At the r2SCAN+rVV10 level, a C atom (in C12H29N3Ta; bonded to N and 3 C) of the adsorbed product of the step O-H* + Ta(NtBu)(NEt2)3 → O-Ta(NtBu)(NEt2)2* + HNEt2 on non-crystalline Ta2O5 carrying 4.7 OH per nm² of surface (coverage 0.79 per nm²) (remark: one small patch, and a learned potential made the glass; the surface is metastable, as it has a lower form; the product may have lower forms) shows a carbon–nitrogen bond length of 1.44 angstrom, a smallest bond length d(C–C) of 1.53 angstrom, a longest C–C bond length of 1.54 angstrom and a vertical offset Δz from the highest non-H atom of the pre-adsorption surface of 0.3 angstrom.

At the r2SCAN+rVV10 level, a C atom (in C12H29N3Ta; bonded to N and 3 C) of the adsorbed product of the step O-H* + Ta(NtBu)(NEt2)3 → O-Ta(NtBu)(NEt2)2* + HNEt2 on hydroxylated m-HfO2(001) at a bridging OH coverage of 7.6 nm⁻² (coverage 0.95 per nm²) (remark: the product may have lower forms) shows a carbon–nitrogen bond length of 1.44 angstrom, an internuclear distance of the carbon-carbon bond of 1.54 angstrom and a vertical offset Δz from the highest non-H atom of the pre-adsorption surface of 2.8 angstrom.